DFT results

| Crystal | Symmetry | System | Method | Remark | Conduction band minimum below the vacuum level [eV] |
|---|---|---|---|---|---|
| (10-11) Ca$_{2}$SnSe$_{3}$ surface | #164 | top layer half a plane of Sn, then Se, from the bulk band edges | r²SCAN+rVV10 | - | 2.5 |
| (110) Na$_{2}$AuBi surface | #63 | top layer half a plane of Na, then Bi, from the bulk band edges | r²SCAN+rVV10 | - | 2.9 |
| (001) Pb$_{2}$(SO$_{4}$)F$_{2}$ surface | #15 | top layer Pb, then O, from the bulk band edges | HSE06 hybrid DFT | - | 1.3 |
| (100) Nd$_{2}$Pt$_{2}$O$_{7}$ surface | #227 | top layer half a plane of Nd$_{2}$Pt$_{2}$, then O, from the bulk band edges | HSE06 hybrid DFT | 4f levels left out | 1.4 |
| BaCrF4 | I4/mcm | (100) surface, ending in 2 F over BaCr, from the bulk band edges | r²SCAN+U | - | 1.9 |
| Ag2MgF8 | P21/c | (010) surface, ending in F over half a plane of F, AgF, half a plane of F and Mg, from the bulk band edges | r2SCAN meta-GGA | - | 7.9 |
| (101) Ba$_{4}$Zr$_{3}$TiO$_{12}$ surface | #123 | top layer half a plane of BaO, then ZrO$_{2}$, BaO and ZrO$_{2}$, from the bulk band edges | r2SCAN meta-GGA | - | 2.4 |
| (01-1) C$_{30}$H$_{26}$Cu$_{3}$N$_{4}$O$_{10}$ surface | #2 | top layer H (out of CH), then H (out of CH$_{2}$), half a plane of H, C, C (out of CH) and 2 H, from the bulk band edges | HSE06 hybrid DFT | - | 3.2 |